Hf2CN [C2/m], neutral native C interstitial, supercell of 32 atoms; DFT-r2SCAN; electronic density of states near the Fermi level (within about 0.4 eV): 0.188 states/eV per atom